DFT results

formula	space group	system	theory	remark	result
SnGeSi2O8	Pm, #6	-	r²SCAN	-	mean bond length between the Sn site and its 6 nearest neighbours 2.020 angstrom
Ag5Pd3	P2/m	-	GGA-PBEsol	-	volume 15.8 A^3/atom
ordered Sn1.5Si1.5N4	C2, #5	+0.5% uniaxial strain along [001]	r²SCAN	doubtful	hole effective mass (harmonic mean over directions) 1.534 m₀
Ti2NbNi3Cu3Al3	Imm2, #44	at 5 GPa	PET-MAD-S 1.6 (machine-learned potential)	-	volume 12.7 A^3/atom
Sr3TiFe2O9	P4/mmm	-1.6% uniaxial strain along [110]	r²SCAN	-	unit cell dimension a 3.841 angstrom; c 11.64 angstrom; ρ 5.480 g/cm3; average distance from each atom to its closest neighbor 2.074 angstrom; minimum distance from Ti to its nearest neighbors 1.920 angstrom; longest Ti bond length in the first coordination shell 1.975 angstrom
BaCaTi2O6	Pmm2, #25	+2.4% biaxial strain in the (100) plane	GW (G₀W₀@r2SCAN)	-	calculated E_g^dir 4.725 eV
Mn2Ga3	P-3m1, #164	spins alternating (11-20) planes	BEEF-vdW	-	net spin moment 0.00 Bohr magnetons per atom
Nb6PdGa	Pm-3	-	r²SCAN	-	density of states within about 0.2 eV of the Fermi energy 1.463 states/eV per atom